With PBE0-D3(BJ), we obtain for the gas-phase reaction PCl2(SMe) → PCl2 + SMe a length of the P-S bond to the dissociating ligand before dissociation of 2.079 Å, a total Wiberg-Mayer bond index to the leaving ligand of 1.07, a reciprocal of the compliance constant of the bond that breaks of 226 N/m, a q_Bader(LG), reactant (LG = leaving group) of -0.26 e and a vertical electronic dissociation energy (unrelaxed fragments) of 270 kJ mol⁻¹.